Computed values

Formula  Symmetry  System  Theory  Remark  Result
CaSnSe$_{2}$  R-3m  -  PET-OMat-S (machine-learned potential)  -  volume 27.7 Å³ per atom
Lu$_{3}$InO$_{4}$F$_{4}$  P1  -  HSE06  doubtful: it includes the strain energy of another functional's geometry  energy of mixing from InOF and LuOF in the P21/c structure 12.11 meV/atom
Na5PS  P4/mmm  -  PET-OMat-S (machine-learned potential)  without LO-TO splitting  highest zone-center phonon frequency 264 cm⁻¹
Y2Sc6C  Fm-3m  -  PBEsol  -  bulk modulus 50 GPa
Ca$_{2}$ZrTiN$_{4}$  P4mm  -  r²SCAN  doubtful: two programs disagree under PBEsol  mean electronic relative permittivity 6.814; long-wavelength refractive index (mean over directions) 2.610
LaSI  R-3m  -  r²SCAN+D3(BJ)  -  formation energy -2.39 eV per atom
Co$_{2}$N  Pnnm  sheared by +5.4% between the [001] and [100] axes  PBEsol+DMFT  -  largest lasting moment of a d shell in the paramagnet 0.281 μB; largest instantaneous moment of a d shell 1.543 μB; mass enhancement of the quasiparticles 1.615
FeCo$_{2}$Pt  P4/mmm  -  r²SCAN+rVV10  -  calculated band gap 0.00 eV